DFT results

crystal  symmetry  case  functional  remark  relative surface-state contribution to the ballistic conductance (states with over 75% weight within 5 Å of the surface) [%]
TiAl  P4/mmm  free-standing 2.95 nm thick (110) film, symmetric Al-terminated film of 21 layers, indices in the four-atom cell, 300 K, I along [11̄0], by projection onto atom-centred spheres  r²SCAN  magnetic here, unlike the bulk, perhaps spuriously; functionals differ widely on its moments  6
Pd₂Al₃  P3̄m1  free-standing 3 nm thick (10-10) film, conduction along [12̄10] at 300 K, decomposed by atomic-sphere projection, 25 layers of atoms, each face ending in aluminum  r²SCAN  -  0.0
TiSi₂  Fddd  free-standing 2.98 nm thick (001) film, lattice parameters a < b < c, film of 14 atomic layers with ordered nitrogen adsorption on the top side (5.1 atoms nm⁻²), conduction along [11̄0] at 300 K, resolved by projection onto atom-centered spheres  r²SCAN  magnetic here, unlike the bulk, perhaps spuriously; functionals differ widely on its moments  4
Cu  Fm3̄m  free-standing 3.1 nm thick (111) film, 15 layers of atoms, upper face decorated with ordered oxygen adatoms (9 nm⁻²), J ∥ [101̄], T = 300 K, decomposed by projected weight in spheres around the atoms  r²SCAN  magnetic here, unlike the bulk, perhaps spuriously; functionals differ widely on its moments  1